formula & symmetry & method & modulus of rigidity [GPa] & Young's modulus [GPa] \\
\hline
SnAgY & P6$_3$mc & DFT (r2SCAN) & 46 & 115 \\
Ga$_2$Ag$_2$SeS$_3$ & C2 & DFT (r2SCAN) & 19 & 52 \\
Sn$_7$Ti$_3$O$_{20}$ & Cmmm & DFT (r2SCAN) & 104 & 268 \\
CuMg$_2$Sc & I4/mmm & DFT (r2SCAN) & 32 & 80 \\
La4GeSbTe2 & P2/m & r2SCAN+rVV10 & 33 & 84 \\
Fe2Al4O9 & P-3c1 & DFT (r2SCAN) & 128 & 327 \\
MnGe$_2$ & I4/mcm & DFT (r2SCAN) & 66 & 158 \\
TiGeSi & Cmcm & DFT (r2SCAN) & 95 & 227 \\
B20 CoSi & - & DFT (r2SCAN) & 132 & 337 \\
KSmB12 & Fm-3m & DFT (PBEsol) & 104 & 255 \\
SrV2(P2O7)2 & P-1 & r2SCAN+U & 40 & 101 \\
Sc$_4$Se$_3$S & Cmmm & DFT (r2SCAN) & 47 & 120 \\
Sn$_3$Ag$_4$Se$_8$ & R$\bar{3}$m & r2SCAN+rVV10 & 13 & 36 \\
BiGdO$_3$ & R$\bar{3}$ & DFT (r2SCAN) & 36 & 94 \\
Al$_2$Co$_3$Fe & P4/mmm & r2SCAN+rVV10 & 128 & 314 \\
ikunolite (Bi$_4$S$_3$) & - & r2SCAN+rVV10 & 16 & 43 \\
Sc$_6$SiSe$_5$ & C2/m & DFT (r2SCAN) & 51 & 127 \\
YCo2Ga3 & Cmcm & DFT (r2SCAN) & 52 & 136 \\
NdSb$_2$ & Cmce & r2SCAN+rVV10 & 33 & 85 \\
Tl$_3$BS$_3$ & P2$_1$/m & DFT (r2SCAN) & 6 & 17 \\
SrGeN & P4/nmm & r2SCAN+rVV10 & 32 & 83 \\
antiperovskite PbLa$_3$C & - & r2SCAN+rVV10 & 44 & 108 \\
GaHo$_4$Se$_3$ & Pm$\bar{3}$m & r2SCAN+rVV10 & 51 & 128 \\
ScBa$_2$As$_2$ & Ibam & DFT (PBEsol) & 16 & 43 \\